DFT results

r2SCAN+rVV10 predicts that Zn2GeSiAs4 (I-4) has a calculated smallest direct gap of 1.14 eV.